Calculated properties

We ran r²SCAN with HSE06's shift on 39.6In2O3-29.9SiO2-20.9SnO2-9.7Ga2O3 glass (mol%) (remark: a learned potential made the glass) and found that its n(633 nm) is 1.947.

When amorphous Si52Y37Al11 oxide is calculated with r2SCAN (remark: a learned potential made the glass), the static dielectric constant ε_0 is 8.84.

We ran r2SCAN on Ti51Co24Cu18B7 glass (remark: a learned potential made the glass) and found that its volumetric mass density is 6.223 g/cm^3, its mean coordination number (MCN) is 12.2, its average bond distance is 2.681 Å and its E_form is -0.118 eV per atom.

We ran r²SCAN+rVV10 on amorphous Sb39Sn6Te29Se26 (remark: a learned potential made the glass) and found that its volumetric mass density is 5.701 g/cm^3, its elastic modulus is 22.9 GPa, its mean coordination number (MCN) is 2.75, its average bond distance is 2.817 Å and its E_form is -0.0977 eV per atom.

When amorphous Fe67Zr20B13 is calculated with r2SCAN (remark: a learned potential made the glass), the volumetric mass density is 7.180 g/cm^3, the mean coordination number (MCN) is 12.0, the average bond distance is 2.640 Å and the E_form is -0.000462 eV per atom.

We ran r2SCAN on Co44B24Fe16P16 glass (remark: a learned potential made the glass) and found that its volumetric mass density is 7.217 g/cm^3, its mean coordination number (MCN) is 11.0, its average bond distance is 2.355 Å and its E_form is -0.123 eV per atom.

When Sb33Ge29Se38 glass is calculated with r²SCAN with HSE06's shift (remark: a learned potential made the glass; this method failed a lab check: Tauc gap, between like materials), the computed E_g (Tauc) is 0.417 eV.

When 73.9Ta2O5-26.1GeO2 glass (mol%) is calculated with r²SCAN+rVV10 (remark: a learned potential made the glass), the volumetric mass density is 6.976 g/cm^3, the elastic modulus is 86.5 GPa, the mean cation coordination number is 5.36, the average bond distance is 1.924 Å and the E_form is -2.85 eV per atom.

When Ge26Te35Se32S7 glass is calculated with r²SCAN with HSE06's shift (remark: a learned potential made the glass), the n(1550 nm) is 3.086.

When 36.1In2O3-50.3ZnO-13.6WO3 glass (mol%) is calculated with r²SCAN with HSE06's shift (remark: a learned potential made the glass), the n(633 nm) is 2.120.

When 39.9Ga2O3-60.1ZnO glass (mol%) is calculated with r²SCAN+rVV10 (remark: a learned potential made the glass), the volumetric mass density is 5.294 g/cm^3, the elastic modulus is 100 GPa, the mean cation coordination number is 4.29, the average bond distance is 1.921 Å and the E_form is -1.83 eV per atom.

When amorphous Zr92La8 oxynitride with 12% N is calculated with r2SCAN (remark: a learned potential made the glass), the static dielectric constant ε_0 is 25.9.